DFT results

MACE-MPA-0 (machine-learned potential) gives trigonal FeTe2 (P-3m1, #164) (remark: doubtful: it includes the strain energy of another functional's geometry) a relative energy vs. the Pnnm polymorph of 132.0 meV atom⁻¹. r2SCAN meta-GGA predicts that CoTe2 (P63/mmc) (remark: doubtful: it includes the strain energy of another functional's geometry) has a relative energy vs. the Pnnm polymorph of 123.7 meV atom⁻¹. DFT (PBEsol) predicts that orthorhombic InS (Pnnm, #58) (P21/c starting geometry) has a relative energy vs. the Pnnm polymorph of 0.00 meV atom⁻¹. PET-OMat-S (machine-learned potential) predicts that hexagonal PtGe2 (P6/mmm, #191) has a relative energy vs. the Pnnm polymorph of 537.9 meV atom⁻¹.